the study of adsorption in BEEF-vdW (on RPBE's structures) run on Hf4N3 [R3m], (10-11) surface finished: BEEF-vdW ensemble uncertainty in the H adsorption energy = 0.16 eV
the study of adsorption in BEEF-vdW (on RPBE's structures) run on Ti4VSi3 [I4/mcm], (101) surface finished: BEEF-vdW ensemble uncertainty in the H adsorption energy = 0.07 eV, Bayesian error estimate for the OH adsorption energy (BEEF-vdW) = 0.26 eV, Bayesian error estimate (BEEF-vdW) for the difference in hydrogen and OH adsorption energies = 0.20 eV
the study of adsorption in BEEF-vdW (on RPBE's structures) run on BaPd4Bi12 [Im-3], (100) surface finished: BEEF-vdW ensemble uncertainty in the H adsorption energy = 0.10 eV, Bayesian error estimate for the CO adsorption energy (BEEF-vdW) = 0.12 eV, Bayesian error estimate (BEEF-vdW) for the difference in hydrogen and CO adsorption energies = 0.08 eV
the study of adsorption in BEEF-vdW (on RPBE's structures) run on NbMo3B4 [Amm2], (211) surface finished: BEEF-vdW ensemble uncertainty in the H adsorption energy = 0.08 eV, Bayesian error estimate for the CO adsorption energy (BEEF-vdW) = 0.10 eV, Bayesian error estimate (BEEF-vdW) for the difference in hydrogen and CO adsorption energies = 0.10 eV
the study of adsorption in BEEF-vdW (on RPBE's structures) run on Nb3Te4 [P63/m], (10-10) surface finished: BEEF-vdW ensemble uncertainty in the H adsorption energy = 0.08 eV, Bayesian error estimate for the OH adsorption energy (BEEF-vdW) = 0.20 eV, Bayesian error estimate (BEEF-vdW) for the difference in hydrogen and OH adsorption energies = 0.15 eV
the study of adsorption in BEEF-vdW (on RPBE's structures) run on NaZnGe [P-6m2], (0001) surface, slab: large finished: BEEF-vdW ensemble uncertainty in the H adsorption energy = 0.11 eV, Bayesian error estimate for the CO adsorption energy (BEEF-vdW) = 0.12 eV, Bayesian error estimate (BEEF-vdW) for the difference in hydrogen and CO adsorption energies = 0.14 eV
the study of adsorption in BEEF-vdW (on RPBE's structures) run on ordered Hf0.25Zr0.75 [P6_3/mmc], (20-21) surface finished: BEEF-vdW ensemble uncertainty in the H adsorption energy = 0.07 eV
the study of adsorption in BEEF-vdW (on RPBE's structures) run on MgZr6Pb [P-6m2], (0001) surface finished: BEEF-vdW ensemble uncertainty in the H adsorption energy = 0.09 eV
the study of adsorption in BEEF-vdW (on RPBE's structures) run on Nb3Mo3SnSi [R3], (10-11) surface finished: BEEF-vdW ensemble uncertainty in the H adsorption energy = 0.06 eV
the study of adsorption in BEEF-vdW (on RPBE's structures) run on MgNiSi2 [P2_1/m], (100) surface finished: BEEF-vdW ensemble uncertainty in the H adsorption energy = 0.07 eV, Bayesian error estimate for the CO adsorption energy (BEEF-vdW) = 0.11 eV, Bayesian error estimate (BEEF-vdW) for the difference in hydrogen and CO adsorption energies = 0.09 eV
the study of adsorption in BEEF-vdW (on RPBE's structures) run on RbMn4O8 [C2/m], (10-1) surface finished: BEEF-vdW ensemble uncertainty in the H adsorption energy = 0.18 eV, BEEF-vdW ensemble uncertainty in the O adsorption energy = 0.41 eV, Bayesian error estimate (BEEF-vdW) for the difference in hydrogen and oxygen adsorption energies = 0.57 eV
the study of adsorption in BEEF-vdW (on RPBE's structures) run on Li2Pd [P6/mmm], (10-10) surface finished: BEEF-vdW ensemble uncertainty in the H adsorption energy = 0.11 eV
the study of adsorption in BEEF-vdW (on RPBE's structures) run on Ca3NiPd [P2_1/m], (100) surface finished: BEEF-vdW ensemble uncertainty in the H adsorption energy = 0.18 eV, Bayesian error estimate for the CO adsorption energy (BEEF-vdW) = 0.36 eV, Bayesian error estimate (BEEF-vdW) for the difference in hydrogen and CO adsorption energies = 0.22 eV
the study of adsorption in BEEF-vdW (on RPBE's structures) run on TiV3Al2C2 [P3m1], (0001) surface finished: BEEF-vdW ensemble uncertainty in the H adsorption energy = 0.08 eV, Bayesian error estimate for the OH adsorption energy (BEEF-vdW) = 0.30 eV, Bayesian error estimate (BEEF-vdW) for the difference in hydrogen and OH adsorption energies = 0.23 eV
the study of adsorption in BEEF-vdW (on RPBE's structures) run on GaTi3N2 [P6_3/mmc], (10-10) surface, slab: large finished: BEEF-vdW ensemble uncertainty in the H adsorption energy = 0.07 eV
the study of adsorption in BEEF-vdW (on RPBE's structures) run on Ti8N5 [P-4m2], (001) surface finished: BEEF-vdW ensemble uncertainty in the H adsorption energy = 0.09 eV
the study of adsorption in BEEF-vdW (on RPBE's structures) run on Li2Pd5Si [Cmcm], (001) surface, slab: large finished: BEEF-vdW ensemble uncertainty in the H adsorption energy = 0.13 eV, BEEF-vdW ensemble uncertainty in the S adsorption energy = 0.21 eV, Bayesian error estimate (BEEF-vdW) for the difference in hydrogen and sulfur adsorption energies = 0.13 eV
the study of adsorption in BEEF-vdW (on RPBE's structures) run on Ni6ZnGa8 [R-3], (0001) surface, slab: large finished: BEEF-vdW ensemble uncertainty in the H adsorption energy = 0.08 eV, Bayesian error estimate for the CO adsorption energy (BEEF-vdW) = 0.15 eV, Bayesian error estimate (BEEF-vdW) for the difference in hydrogen and CO adsorption energies = 0.10 eV
the study of adsorption in BEEF-vdW (on RPBE's structures) run on Sc4Pd3In [Im-3m], (110) surface, slab: large finished: BEEF-vdW ensemble uncertainty in the H adsorption energy = 0.11 eV, BEEF-vdW ensemble uncertainty in the O adsorption energy = 0.31 eV, Bayesian error estimate (BEEF-vdW) for the difference in hydrogen and oxygen adsorption energies = 0.21 eV
the study of adsorption in BEEF-vdW (on RPBE's structures) run on Fe4GaAl3 [Pmmm], (001) surface finished: BEEF-vdW ensemble uncertainty in the H adsorption energy = 0.15 eV, BEEF-vdW ensemble uncertainty in the N adsorption energy = 0.35 eV, Bayesian error estimate (BEEF-vdW) for the difference in hydrogen and nitrogen adsorption energies = 0.31 eV
the study of adsorption in BEEF-vdW (on RPBE's structures) run on Ti4SiN2 [Cmcm], (130) surface finished: BEEF-vdW ensemble uncertainty in the H adsorption energy = 0.09 eV
the study of adsorption in BEEF-vdW (on RPBE's structures) run on CaYCu4Si4 [P4/mmm], (103) surface finished: BEEF-vdW ensemble uncertainty in the H adsorption energy = 0.06 eV, BEEF-vdW ensemble uncertainty in the S adsorption energy = 0.14 eV, Bayesian error estimate (BEEF-vdW) for the difference in hydrogen and sulfur adsorption energies = 0.10 eV
the study of adsorption in BEEF-vdW (on RPBE's structures) run on Fe3Al2Si [P-3m1], (10-12) surface finished: BEEF-vdW ensemble uncertainty in the H adsorption energy = 0.08 eV, BEEF-vdW ensemble uncertainty in the N adsorption energy = 0.33 eV, Bayesian error estimate (BEEF-vdW) for the difference in hydrogen and nitrogen adsorption energies = 0.31 eV
the study of adsorption in BEEF-vdW (on RPBE's structures) run on Fe4Ni5 [I4/mmm], (301) surface finished: BEEF-vdW ensemble uncertainty in the H adsorption energy = 0.08 eV, BEEF-vdW ensemble uncertainty in the S adsorption energy = 0.13 eV, Bayesian error estimate (BEEF-vdW) for the difference in hydrogen and sulfur adsorption energies = 0.12 eV